Calculated properties

intermetallic Ti2CuAl in Pmmm, orthorhombic by BEEF-vdW -> formation energy -0.22 eV/atom
intermetallic Ag2Tl in Cm, monoclinic by r²SCAN+D4 -> density of states within about 0.2 eV of the Fermi level 0.376 states/eV per atom